Compound & Symmetry & Theory & Remark & Result \\
\hline
Na4U3S8 & R-3m & r²SCAN+rVV10 & - & magnetic moment 0.40 Bohr magnetons per atom \\
CaPt2Al & P6_3/mmc & r2SCAN meta-GGA & - & Pt 5d orbital occupancy per atom 9.3; occupied Pt 5d band centre relative to EF -3.23 eV; Al 3p orbital occupancy per atom 2.2; occupied Al 3p band centre relative to EF -3.72 eV \\
Rb3Pr2TbS6 & C2/m & r²SCAN+rVV10 & - & electron effective mass m* 0.56 mₑ \\
Co5Ge3 & C2/c & r2SCAN meta-GGA & - & maximum spin moment within an atomic sphere 1.48 μB; energy difference E_non-AM − EAM between the most stable non-altermagnetic and altermagnetic orders -44 meV per magnetic atom \\
Ti4Co3Zn & Pmmm & r2SCAN meta-GGA & metallic, and in good metals electrons carry most of the heat & B/G 1.90; longitudinal sound velocity vL 6.22 km s⁻¹; S-wave velocity VS 3.46 km s⁻¹; average elastic wave velocity vm 3.85 km s⁻¹; θ_Debye 478 K; κ_min 1.3 W m⁻¹ K⁻¹ \\
Y4ZnN3 & P63/mmc & r2SCAN meta-GGA & - & real permittivity ε′ at 633 nm 1.0; ε2 at 633 nm 3.9 \\
SrMgAu2Si & I-4m2 & r2SCAN meta-GGA & - & mean atoms-in-molecules (AIM) charge on Sr 1.43 e; mean atoms-in-molecules (AIM) charge on Mg 1.55 e; mean atoms-in-molecules (AIM) charge on Au -1.51 e; mean atoms-in-molecules (AIM) charge on Si 0.03 e \\
BaRuZn2In & P4/mmm & r2SCAN meta-GGA & - & mean atoms-in-molecules (AIM) charge on Ba 1.28 e; mean atoms-in-molecules (AIM) charge on Ru -0.97 e; mean atoms-in-molecules (AIM) charge on Zn -0.11 e; mean atoms-in-molecules (AIM) charge on In -0.10 e \\
ThIr2 & Fd-3m & r2SCAN meta-GGA & - & plasma frequency 4.13 eV; √⟨v_F²⟩ 3.35 ×10⁵ m/s; λ × ρ0 10.4 ×10⁻¹⁶ Ω m² \\
C4H4ClN3 & P2_1/c & r²SCAN+rVV10 & - & energy spacing of the two uppermost valence bands 0.00 eV \\
CsBaLaCl6 & P-31c & r²SCAN + spin-orbit coupling & - & Eg (r2SCAN+SOC) 5.26 eV \\
Ca3ScRh8 & R3m & r2SCAN meta-GGA & - & L* (CIELAB colour) 86; CIE a* 3; b* 4; chroma (C*ab) 5 \\